Simulation summary

## zircon-type bismuth vanadate, substitutional chlorine impurity at the oxygen site
r2SCAN with HSE06 band edges results
remark: further charges may be stable
zero phonon line (hole capture at charge 0): 2.66 eV
relaxation energy (hole capture at charge 0): 0.90 eV
mean phonon energy (hole capture at charge 0): 70 meV
lower bound on the Huang Rhys factor (hole capture at charge 0): 12.9
classical barrier to nonradiative capture (hole capture at charge 0): 0.85 eV
emission peak if radiative (hole capture at charge 0): 1.75 eV

## huntite (CaMg$_{3}$C$_{4}$O$_{12}$), self-trapped electron polaron
DFT-r2SCAN results
trapping energy: 1.60 eV
level below conduction band: 4.19 eV
distortion energy: 2.59 eV
hopping barrier: 0.84 eV

## Cu2O (Pn-3m), interstitial H
DFT-HSE06 results
transition level above valence band (+1/0): 0.70 eV
transition level below conduction band (+1/0): 1.33 eV

## Ba2ZnB6O12 (P-1), (001) surface, ending in Zn over O, from the bulk band edges
DFT-HSE06 results
ionization potential: 6.82 eV

## IrCo$_{2}$O$_{6}$ (P4$_{2}$/mnm), (1 0 1) face, O termination above Co, O and O, from the bulk band edges
DFT-HSE06 results
ionization potential: 6.56 eV

## AlZnSbTe (R3m), antimony-site vacancy
r2SCAN+rVV10 with HSE06 band edges results
remark: further charges may be stable
zero phonon line (hole capture at charge -3): 1.28 eV
relaxation energy (hole capture at charge -3): 0.17 eV
mean phonon energy (hole capture at charge -3): 23 meV
lower bound on the Huang Rhys factor (hole capture at charge -3): 7.3
classical barrier to nonradiative capture (hole capture at charge -3): 1.85 eV
emission peak if radiative (hole capture at charge -3): 1.11 eV

## potassium orthostannate (K$_{4}$SnO$_{4}$) (P$\bar{1}$), interstitial potassium, at the allowed chemical potentials that minimize its formation energy
r2SCAN with HSE06 band edges results
formation energy with Fermi level in mid gap: -0.47 eV

## wurtzite-stannite MnCu$_{2}$SiS$_{4}$, (1 2 0) face, CuS termination above MnS and S, from the bulk band edges
DFT-HSE06 results
ionization potential: 5.82 eV

## AgLaAs$_{2}$ (Pbcm), (1 0 0) face, LaAs termination above Ag
DFT-r2SCAN results
surface energy: 0.88 J/m²

## Al$_{2}$FeMn (I4/mmm), (1 0 1) face, a half-occupied layer of Mn termination above Al
DFT-r2SCAN results
outer atoms move out from slab middle (Mn): -0.07 Å

## VMgAgO$_{4}$ (Pnma), (1 0 1) face, O (out of Ag$_{2}$VO) termination above 2 O, Ag$_{2}$V (out of Ag$_{2}$VO) and V, from the bulk band edges
DFT-r2SCAN results
ionization potential: 7.26 eV

## ScNb0.9Ta0.1O4 (P2/c), random alloy
DFT-r2SCAN results
volume: 11.6 Å³ per atom

## ZnSr$_{2}$S$_{3}$ (Pnma), substitutional lithium impurity at the strontium site, crystallographic site 4c, frac. coords. [0.24, 0.25, 0.96]
r2SCAN with HSE06 band edges results
remark: further charges may be stable
emission width at 300 K (electron capture at charge 0): 0.45 eV

## norsethite barium magnesium carbonate (R$\bar{3}$c), substitutional potassium impurity at the barium site, at the allowed chemical potentials that minimize its formation energy
r2SCAN with HSE06 band edges results
remark: further charges may be stable
formation energy with Fermi level at valence band top (charge 0): 0.74 eV
formation energy with Fermi level at valence band top (charge -1): 2.22 eV

## Sc3Zn3O (Fd-3m), (110) surface, ending in half a plane of Zn over 2 Sc
DFT-r2SCAN results
work function: 3.27 eV

## Ti6Ni7Al16 (Fm-3m), (100) surface, ending in 4 Al over Ti and, on the other side, ending in 4 Al over Ti4Ni3
DFT-r2SCAN results
mean surface energy: 2.12 J/m²
mean tensile surface stress averaged over directions: 1.1 N/m